Calculated properties

According to DFT-r2SCAN, Cu1 Ga2 Ir1 (space group #225) has a net moment of 0.00 μB per atom.
According to DFT-r2SCAN, the (132) facet of Mn3 Os2 Si1 (space group #71) has a work function of 4.79 eV.
According to DFT-r2SCAN, O12 Sr1 Ti4 Zn3 (space group #204) has a density of 5.32 g/cm³, an energy above competing phases of 50 meV/atom and a cohesive energy of 5.76 eV/atom.
At the DFT-r2SCAN level, Ti2Mo2N5 (space group C2/m) (no spin) shows a density of 6.44 g/cm³, a cohesive energy of 6.07 eV/atom and a states at Fermi level of 0.25 per eV per atom.
According to DFT-r2SCAN, a neutral Se vacancy in Na3LiMo6Se8 (space group P1) (Se-rich) has a defect formation energy of 3.30 eV.
According to r2SCAN, harmonic, Nb2Se (space group C2/m) has a lowest optical phonon at Γ (negative if imaginary) by r2SCAN of 43 cm⁻¹, a highest phonon at Γ without the LO shift by r2SCAN of 257 cm⁻¹, a lowest phonon among the waves that double the cell (negative if imaginary) by r2SCAN of 19 cm⁻¹, a most imaginary phonon (negative, or 0 if there is none) by r2SCAN of 0 cm⁻¹, a top of the phonon spectrum by r2SCAN of 258 cm⁻¹ and a mean phonon frequency by r2SCAN of 171 cm⁻¹.
At the r2SCAN+rVV10 level, Ba2 Ga10 Ir2 La5 Sr1 (space group #166) shows a bulk modulus of 47 GPa.
At the r2SCAN+rVV10 level, a neutral Te vacancy in KBiTe2 (space group R-3m) shows a change of the net moment by a vacancy of 0.00 μB.
According to DFT-r2SCAN, the (001) facet of Ge1 La1 Mg1 (space group #129) has a surface energy of 0.83 J/m².
At the r2SCAN+rVV10 level, Al1 P1 Se1 Zn1 (space group #31) shows a net moment of 0.00 μB per atom.
At the DFT-HSE06 level, BaCaHfO4 (space group Cmcm) shows an energy of formation of -3.26 eV per atom.
At the DFT-r2SCAN level, cubic caesium cadmium bromide shows an electronic permittivity by r2SCAN of 3.76.
According to DFT-r2SCAN, Be3 Mg1 S6 Zn2 (space group #7) has a bulk modulus of 83 GPa.
According to DFT-r2SCAN, B3 Cd1 Zr2 (space group #164) has a net moment of 0.00 μB per atom.
At the r2SCAN, against HSE06's band edges level, P_S in defect chalcopyrite cadmium thiogallate shows a defect's donor level, below the conduction-band bottom of 1.97 eV, a defect's acceptor level, above the valence-band top of 1.73 eV, a defect's deepest level, from the nearer band edge of 1.57 eV, a peak energy of the acceptor's emission of 1.15 eV and a defect's classical barrier to capture of 0.56 eV.
According to DFT-r2SCAN, the (114) surface of Mg8TiHg5Zn2 (space group Pmm2) has an adsorption energy of whole H2 in r2SCAN of -0.36 eV.